Computed values

compound  method  Al-I bond length in the transition state (breaking bond) [angstrom]  magnitude of the TS imaginary frequency with the slab atoms held fixed [cm-1]  q$_{ads}$(TS), net Bader charge [e]  ZPE correction to E$_{a}$,fwd [eV]
the reaction AlClI3* → AlClI2* + I* on Al-terminated NiAl(100)  rev-vdW-DF2  4.05  22  -2.33  0.00